crystal	space group	functional	remark	result
CaCrNbO₆Sr	Pc, #7	r2SCAN+U and HSE06	signs depend on the cell's orientation	piezoelectric stress constant (e31) -0.05 C/m2; piezoelectric stress constant (e32) 0.01 C/m2; piezoelectric stress constant (e33) 0.02 C/m2; piezoelectric stress constant (e35) -0.01 C/m2
NbP	I41md	r2SCAN	-	directionally averaged linear thermal expansion coefficient α_L at 1000 K 6.5 ppm/K; directionally averaged linear thermal expansion coefficient α_L at 1300 K 6.6 ppm/K